Ca₄Rh₇Sn₆ (Im3̄m) by r2SCAN -> bulk modulus 101 GPa
Y₄Ag₃ (I4/mmm) by r2SCAN -> permittivity at 633 nm (ε1) 0.87, permittivity at 633 nm (ε2) 14